crystal, space group, case, functional, result
Ir4Ni5(100) surface, I4/mmm, slab thickness = 7.8 Å, DFT-PBEsol, electronic density of states near the Fermi level (within about 0.2 eV) 1.755 states/eV per atom; spin polarisation near the Fermi level -20.98 %; highest spin magnetic moment among all atomic sites 0.602 μB
CoInNiSb(100) surface, P21, slab thickness = 14.6 Å, HSE12s, electronic density of states near the Fermi level (within about 0.2 eV) 0.259 states/eV per atom